Simulation summary

matlockite (lead chlorofluoride) / DFT (r2SCAN) / elastic constant C11: 87.3 GPa / elastic constant C12: 44.4 GPa / elastic constant C13: 42.8 GPa / elastic constant C33: 63.2 GPa / elastic constant C44: 21.2 GPa / elastic constant C66: 30.0 GPa
monoclinic potassium tetrafluoroargentate(II) / DFT (r2SCAN) / elastic constant C46: 4.3 GPa
Na4CoO3 [Cc] / r²SCAN+U / elastic constant C46: 3.7 GPa
tetragonal Pt6NiW [I4/mmm] / DFT (r2SCAN) / elastic constant C11: 358 GPa / elastic constant C12: 237 GPa / elastic constant C13: 222 GPa / elastic constant C33: 365 GPa / elastic constant C44: 81.1 GPa / elastic constant C66: 144 GPa
orthorhombic Ru6WSc5 [Cmmm] / DFT (r2SCAN) / elastic constant C11: 289 GPa / elastic constant C12: 145 GPa / elastic constant C13: 96.8 GPa / elastic constant C22: 288 GPa / elastic constant C23: 98.6 GPa / elastic constant C33: 321 GPa
triclinic C10H8CdClN3S [P-1] / r²SCAN+rVV10 / elastic constant C44: 7.4 GPa / elastic constant C55: 4.9 GPa / elastic constant C66: 8.0 GPa / elastic constant C14: 0.6 GPa / elastic constant C15: 0.6 GPa / elastic constant C16: -1.4 GPa
rhombohedral Cd4HgTe5 [R3m] / r²SCAN+rVV10 / elastic constant C11: 65.0 GPa / elastic constant C12: 33.8 GPa / elastic constant C13: 29.8 GPa / elastic constant C33: 68.5 GPa / elastic constant C44: 11.7 GPa / elastic constant C14: -5.5 GPa
monoclinic PtVGe [P21/m] / DFT (r2SCAN) / elastic constant C11: 237 GPa / elastic constant C12: 147 GPa / elastic constant C13: 117 GPa / elastic constant C22: 197 GPa / elastic constant C23: 132 GPa / elastic constant C33: 309 GPa
orthorhombic Ag6ZrHf [Pmm2] / DFT (r2SCAN) / elastic constant C11: 215 GPa / elastic constant C12: 81.0 GPa / elastic constant C13: 70.8 GPa / elastic constant C22: 173 GPa / elastic constant C23: 111 GPa / elastic constant C33: 196 GPa
B1 sodium hydride / DFT (r2SCAN) / elastic constant C11: 49.0 GPa / elastic constant C12: 12.1 GPa / elastic constant C44: 24.0 GPa
monoclinic Sn2NiCo [P2/m] / DFT (r2SCAN) / elastic constant C44: 64.5 GPa / elastic constant C55: 50.7 GPa / elastic constant C66: 58.8 GPa / elastic constant C15: -9.9 GPa / elastic constant C25: -9.4 GPa / elastic constant C35: 2.2 GPa
AgV(SO4)2 [R-3] / r²SCAN+U / elastic constant C11: 109 GPa / elastic constant C12: 37.0 GPa / elastic constant C13: 29.0 GPa / elastic constant C33: 40.8 GPa / elastic constant C44: 31.0 GPa / elastic constant C14: 1.2 GPa